Task: estimate the r2SCAN result for SrV<sub>2</sub>O<sub>6</sub> in Pnma, No. 62 (remark: without LO-TO splitting).
Answer: highest Γ-point phonon frequency 1057 cm-1

Q: What does r2SCAN give for Zn<sub>3</sub>CrN<sub>4</sub> in Pmn2<sub>1</sub>, No. 31?
A: The calculated band gap is 1.30 eV.

Task: estimate the r2SCAN+U result for Ba4CeMn3O12 in R-3m, rhombohedral (for T = 600 K).
Answer: median mean free path (MFP) of heat-conducting phonons 3.6 nm, κ-weighted median phonon speed 2.4 km/s and median lifetime of heat-carrying phonons 2.0 ps

Task: estimate the r2SCAN result for Ti<sub>2</sub>Pd<sub>3</sub> in Cmcm, No. 63.
Answer: average on-site harmonic force constant for titanium 123 N/m and average on-site harmonic force constant for palladium 107 N/m